Computed values

crystal & space group & theory & hole eff. mass (directional harmonic avg.) [m_e] \\
\hline
Ba2HFBr2 & P-4m2 & WC & 1.845 \\